Calculated properties

At the r2SCAN, with faces that a learned potential relaxed and DFT didn't level, Hf2CoCuGe2 (space group P3m1) shows an E_f (5 nm NP, from slabs relaxed by MLIP, not DFT) of -0.307 eV per atom.
At the r2SCAN, with faces that a learned potential relaxed and DFT didn't level, Hf3SnO8 (hafnium tin oxide) (space group P1, No. 1) shows an E_f (5 nm NP, from slabs relaxed by MLIP, not DFT) of -3.120 eV per atom.
According to r2SCAN+rVV10, with faces that a learned potential relaxed and DFT didn't, In4SbTe3 (space group I4/mmm, No. 139) has an E_f (5 nm NP, from slabs relaxed by MLIP, not DFT) of -0.232 eV per atom.
At the r2SCAN+rVV10, with faces that a learned potential relaxed and DFT didn't level, Nd5Tl2Te2 (neodymium thallium telluride) (space group Cmce, No. 64) shows an E_f (5 nm NP, from slabs relaxed by MLIP, not DFT) of -0.806 eV per atom.
According to r2SCAN, with faces that a learned potential relaxed and DFT didn't, GeSi2O6 (space group C2, No. 5) has an E_f (5 nm NP, from slabs relaxed by MLIP, not DFT) of -2.431 eV per atom.
At the r2SCAN, with faces that a learned potential relaxed and DFT didn't level, HgWO4 (mercury tungsten oxide) (space group C2/c, No. 15) shows an E_f (5 nm NP, from slabs relaxed by MLIP, not DFT) of -1.632 eV per atom.
According to r2SCAN+rVV10, with faces that a learned potential relaxed and DFT didn't, Na5Zr2F13 (sodium zirconium fluoride) (space group C2/m, No. 12) has an E_f (5 nm NP, from slabs relaxed by MLIP, not DFT) of -3.565 eV per atom.
At the r2SCAN, with faces that a learned potential relaxed and DFT didn't level, YCo5 (space group P6/mmm) shows an E_f (5 nm NP, from slabs relaxed by MLIP, not DFT) of 0.167 eV per atom.
At the r2SCAN+U, with faces that a learned potential relaxed and DFT didn't level, SrCu2O2 (space group I41/amd) shows an E_f (5 nm NP, from slabs relaxed by MLIP, not DFT) of -1.492 eV per atom.
According to r2SCAN, with faces that a learned potential relaxed and DFT didn't, the Hf-Ga-Sn compound Hf5GaSn3 (space group P6_3/mcm, No. 193) has an E_f (5 nm NP, from slabs relaxed by MLIP, not DFT) of -0.237 eV per atom.
According to r2SCAN, with faces that a learned potential relaxed and DFT didn't, the Sc-Nb-Al compound ScNb2Al4 (space group I4/mmm, No. 139) has an E_f (5 nm NP, from slabs relaxed by MLIP, not DFT) of -0.152 eV per atom.
According to r2SCAN, with faces that a learned potential relaxed and DFT didn't, Ta2Sb4O11 (space group P-1, No. 2) has an E_f (5 nm NP, from slabs relaxed by MLIP, not DFT) of -2.007 eV per atom.